DFT results

formula  space group  system  method  result
MgZnS2  I-42d  temperature: 300  Boltzmann equation in PET-MAD, on a structure that the potential relaxed and DFT didn't  isotropic average of the lattice thermal conductivity κ$_{l}$ at room temperature from MLP-based BTE calculations 16.87 W/m·K; κ$_{L}$ along the highest-κ$_{L}$ direction (BTE, MLIP, 300 K) 16.90 W/m·K; lattice thermal conductivity along the least conductive direction at room temperature (BTE, machine-learned potential) 16.79 W/m·K; ratio of κ$_{L}$ along the most conductive direction to that along the least conductive at room temperature (Boltzmann transport, ML interatomic potential) 1.01; directionally averaged lattice thermal conductivity κ$_{L}$ of the isotopically pure crystal at room temperature from the phonon BTE with an ML potential 17.54 W/m·K; phonon ⟨Γ/ω⟩ at room temperature (MLIP, BTE) 0.86 %
(0 1 0) AgSi$_{2}$P$_{3}$ surface  Cc  -  r2SCAN+rVV10  surface energy σ 0.95 J m-2
Ba6Ni5O15  R32  -  r2SCAN+U  mean atomic volume 13.9 Å^3/atom
SrZrSb  P4/nmm  spin-orbit: if heavy  the Boltzmann equation for a metal (on r2SCAN's electron-phonon coupling, with PBEsol's spin-orbit correction)  phonon contribution to the electrical resistivity at room temperature at the r2SCAN level, with any spin-orbit coupling (SOC) correction included 35.04 μΩ·cm; phonon contribution to the resistivity at room temperature along the best-conducting axis 24.03 μΩ·cm; ratio of the resistivity along the least conductive direction to that along the most conductive 17.37; r2SCAN electron mean free path at room temperature, including any spin-orbit correction 15.9 nm; Drude momentum relaxation time of electrons at room temperature in r2SCAN, with any spin-orbit coupling correction included 22.9 fs; r2SCAN square-wire resistivity ρ (w = 8 nm, T = 300 K, any SOC correction included) 47.6 μΩ·cm
BaHgGeSe4  Ama2  (311) surface  r2SCAN+rVV10  surface energy σ 0.47 J m-2
LiGa$_{6}$Si  Imm2  -  Boltzmann equation in r2SCAN+rVV10  mean relative spectral width of the phonon modes at room temperature from Boltzmann transport theory at the r²SCAN level 9.74 %
Ba$_{2}$LaAuO$_{6}$  R$\bar{3}$  -  DFT-r2SCAN  magnetization M 0.00 μB per atom
Tl$_{3}$InTeSe$_{3}$  Cm  temperature: 600, bands: hse06, carriers: electrons, doping: 19  AMSET without the carriers' screening of phonons (r2SCAN's bands fitted to HSE06's, with spin-orbit coupling)  electron mobility at 600 K (AMSET) 40 cm²/Vs; electron mobility μ$_{e}$ at 600 K along the second-highest-mobility axis (AMSET) 40 cm²/Vs; POP share of the total electron scattering rate at 600 K (pure crystal) 98 %; electron POP scattering rate at 600 K (undoped crystal) 155.4 per ps; AMSET carrier mobility at an n-type doping level of 10¹⁹ cm⁻³ and T = 600 K 36 cm²/Vs; electron conductivity σ$_{n}$ at 600 K (10¹⁹ electrons/cm³, AMSET) 57 S/cm